Cr6RuPd (Pm-3) by MACE-MPA-0 (machine-learned potential) → E_form 0.15 eV atom⁻¹